Calculated properties

Task: estimate the r2SCAN+rVV10 result for triclinic Sc$_{2}$AuBiO$_{6}$ [#1].
Answer: magnetic moment 0.00 μB/atom

Q: What does r2SCAN+rVV10 give for monoclinic RuHfCu$_{2}$S$_{5}$ [#5]?
A: The magnetic moment is 0.00 μB/atom.

Task: estimate the r2SCAN meta-GGA result for tetragonal Sn$_{2}$Nb$_{2}$Zr$_{3}$As [#123].
Answer: magnetic moment 0.00 μB/atom

Task: estimate the r2SCAN+rVV10 result for orthorhombic CrAlO$_{4}$F [#36].
Answer: magnetic moment 0.00 μB/atom

Task: estimate the r2SCAN meta-GGA result for W2Ge [P-1].
Answer: magnetic moment 0.00 μB/atom

Task: estimate the r2SCAN+rVV10 result for Zn2ZrO4 [Pc].
Answer: magnetic moment 0.00 μB/atom

Q: What does r2SCAN meta-GGA give for TaMoO4 [P2/c]?
A: The magnetic moment is 0.00 μB/atom.

Q: What does r2SCAN+rVV10 give for orthorhombic Zr$_{3}$O$_{5}$Se [#59]?
A: The magnetic moment is 0.00 μB/atom.

Q: What does HSE06 hybrid DFT give for zinc-blende GeSi [#216]?
A: The magnetic moment is 0.00 μB/atom.

Task: estimate the r2SCAN meta-GGA result for tetragonal CoKO$_{2}$ [#122].
Answer: magnetic moment 0.00 μB/atom

Q: What does r2SCAN meta-GGA give for monoclinic CdHg$_{2}$O$_{2}$ [#12]?
A: The magnetic moment is 0.00 μB/atom.

Q: What does r2SCAN meta-GGA give for tetragonal AuTi$_{2}$Mg [#129]?
A: The magnetic moment is 0.00 μB/atom.